DFT results

InGaZnO4 with an amorphous structure, random atom, defectless | HSE06 ΔSCF on r2SCAN geometries (remark: not checked against measurements; a learned potential made the glass) | core-level O 1s binding-energy shift (relative to its element's mean in the defect-free film, mean over 64 sites) 0.02 eV | core-level O 1s binding-energy shift (relative to its element's mean in the defect-free film, lowest of 64 sites) -0.98 eV | core-level O 1s binding-energy shift (relative to its element's mean in the defect-free film, highest of 64 sites) 1.12 eV | scatter (1σ) of the core-level O 1s binding-energy shift (over 64 sites) 0.47 eV | core-level O 1s binding-energy shift (relative to its element's mean in the defect-free film, mean over the 5 sites where it's bonded to 2 Ga and 1 Zn) 0.38 eV | core-level O 1s binding-energy shift (relative to its element's mean in the defect-free film, mean over the 6 sites where it's bonded to 2 In, 1 Ga and 1 Zn) -0.03 eV